First-principles data

Ni$_{5}$Si (space group P$\bar{6}$2m), (10$\bar{1}$0)-oriented surface, 3.7 Å film by HSE06 hybrid DFT → net spin moment 0.73 μB/atom
RhCo$_{5}$Ir$_{3}$ (space group Imm2) by GGA-PBEsol (remark: doubtful) → net spin moment 0.15 μB/atom